DFT results

Q: What does r²SCAN+D3(BJ) give for TeO2 (P-421m) (remark: doubtful)?
A: The c-axis lattice parameter is 4.351 Å.

Q: What does HSE06 give for trigonal CaK$_{2}$Se$_{2}$ (P$\bar{3}$m1) ((10$\bar{1}$0) in-plane biaxial strain of +1.6%)?
A: The c-axis lattice parameter is 8.272 Å, the mass density is 2.825 g/cm³, the nearest-neighbor distance averaged over all atoms is 3.087 Å, the minimum first-shell coordination distance d$_{min}$ of Ca is 3.102 Å, the largest Ca–ligand distance in the first coordination shell is 3.187 Å and the strain perpendicular to the (10$\bar{1}$0) plane is -1.391 %.

Q: What does r2SCAN give for tetragonal PtPd$_{2}$Cu$_{9}$ (P4/mmm) (-3% [100] uniaxial strain)?
A: The c-axis lattice parameter is 11.19 Å, the mass density is 10.92 g/cm³, the nearest-neighbor distance averaged over all atoms is 2.580 Å, the minimum first-shell coordination distance d$_{min}$ of Pd is 2.579 Å, the largest Pd–ligand distance in the first coordination shell is 2.638 Å and the average transverse strain is 1.334 %.

Task: estimate the HSE06 result for tetragonal Na$_{2}$AgBiS$_{4}$ (I$\bar{4}$) (remark: doubtful: two programs disagree under PBEsol).
Answer: c-axis lattice parameter 11.17 Å

Task: estimate the r2SCAN result for tetragonal Sr$_{2}$PtAuGa$_{12}$ (I4/mmm) (remark: doubtful: two programs disagree under PBEsol).
Answer: c-axis lattice parameter 16.12 Å

Q: What does PBEsol give for rhombohedral Sn$_{7}$S$_{6}$Se (R$\bar{3}$) ((11$\bar{2}$0) in-plane biaxial strain of +1.5%)?
A: The c-axis lattice parameter is 10.16 Å, the mass density is 5.355 g/cm³, the nearest-neighbor distance averaged over all atoms is 2.859 Å, the minimum first-shell coordination distance d$_{min}$ of S is 2.838 Å, the largest S–ligand distance in the first coordination shell is 2.944 Å and the strain perpendicular to the (11$\bar{2}$0) plane is -1.395 %.

Task: estimate the HSE06+D3 result for N (R-3c) (at 1 GPa) (remark: doubtful: two programs disagree under rev-vdW-DF2).
Answer: c-axis lattice parameter 12.34 Å

Task: estimate the r2SCAN result for tetragonal NbRu$_{2}$Al (P4/mmm) ((100) in-plane biaxial strain of -1.5%).
Answer: c-axis lattice parameter 5.980 Å, mass density 9.335 g/cm³, nearest-neighbor distance averaged over all atoms 2.640 Å, minimum first-shell coordination distance d$_{min}$ of Al 2.630 Å, largest Al–ligand distance in the first coordination shell 2.630 Å and strain perpendicular to the (100) plane 1.154 %

Task: estimate the r2SCAN result for rhombohedral BaIrF$_{6}$ (R$\bar{3}$m) (+1.5% [11$\bar{2}$0] uniaxial strain).
Answer: c-axis lattice parameter 7.243 Å, mass density 6.234 g/cm³, nearest-neighbor distance averaged over all atoms 2.054 Å, minimum first-shell coordination distance d$_{min}$ of Ir 1.952 Å, largest Ir–ligand distance in the first coordination shell 1.958 Å and average transverse strain -0.438 %

Q: What does r2SCAN give for tetragonal MnFeZn$_{2}$ (I4/mmm) (3 GPa) (remark: doubtful: two programs disagree under PBEsol)?
A: The c-axis lattice parameter is 7.440 Å.

Q: What does HSE06+D3 give for tetragonal CO$_{2}$ (P4$_{2}$/mnm) (initialized in the P42/mnm phase)?
A: The c-axis lattice parameter is 4.816 Å, the mass density is 1.607 g/cm³, the nearest-neighbor distance averaged over all atoms is 1.162 Å and the shortest C–X distance (X any atom) is 1.162 Å.
Experiment gives CO2 (solid, Pa-3) a density of 1.56 g/cm³ (solid).

Q: What does HSE06 give for reidite (ZrSiO4) (I41/a) (+1.5% biaxial strain in the (110) plane)?
A: The c-axis lattice parameter is 10.65 Å, the mass density is 5.088 g/cm³, the nearest-neighbor distance averaged over all atoms is 1.732 Å, the minimum first-shell coordination distance d$_{min}$ of O is 1.650 Å, the largest O–ligand distance in the first coordination shell is 1.658 Å and the strain perpendicular to the (110) plane is -1.033 %.
Experimentally, unstrained ZrSiO4 (scheelite type, I41/a) has a density of 5.19 g/cm³. Experimentally, unstrained ZrSiO4 (scheelite, I41/a) has c = 10.511 Å.

Q: What does PBEsol give for tetragonal Sc$_{6}$Ru$_{4}$FeCo (P4/mmm) (+1% [100] uniaxial strain)?
A: The c-axis lattice parameter is 18.80 Å, the mass density is 6.979 g/cm³, the nearest-neighbor distance averaged over all atoms is 2.717 Å, the minimum first-shell coordination distance d$_{min}$ of Ru is 2.705 Å, the largest Ru–ligand distance in the first coordination shell is 3.220 Å and the average transverse strain is -0.265 %.

Q: What does PBEsol give for hexagonal Fe$_{2}$Mo (P6$_{3}$/mmc) ((11$\bar{2}$0) in-plane biaxial strain of +1.5%) (remark: doubtful)?
A: The c-axis lattice parameter is 7.749 Å, the mass density is 9.618 g/cm³, the nearest-neighbor distance averaged over all atoms is 2.409 Å, the minimum first-shell coordination distance d$_{min}$ of Fe is 2.228 Å, the largest Fe–ligand distance in the first coordination shell is 2.377 Å and the strain perpendicular to the (11$\bar{2}$0) plane is -1.024 %.
Measurements on unstrained Fe2Mo (MgZn2 type, P63/mmc) find a = 4.745, c = 7.734 Å (X-ray diffraction).

Task: estimate the r²SCAN+D3(BJ) result for trigonal Al$_{2}$Ga$_{2}$SSe$_{5}$ (P$\bar{3}$m1) (remark: doubtful).
Answer: c-axis lattice parameter 18.54 Å

Q: What does r2SCAN give for dolomite-type MgCdC$_{2}$O$_{6}$ (-3% [11$\bar{2}$0] uniaxial strain)?
A: The c-axis lattice parameter is 15.73 Å, the mass density is 4.171 g/cm³, the nearest-neighbor distance averaged over all atoms is 1.464 Å, the minimum first-shell coordination distance d$_{min}$ of Mg is 2.042 Å, the largest Mg–ligand distance in the first coordination shell is 2.087 Å and the average transverse strain is 1.105 %.
When unstrained MgCdC2O6 (dolomite type, R-3) is measured, a = 4.777, c = 15.641 Å.